Calculations on a (010)-oriented Sc₂Pt₃Si₅ surface [Cmc2₁] with PET-MAD yield an adsorption energy of intact H₂S from a machine-learned potential, with geometries optimized by the same potential of -0.57 eV.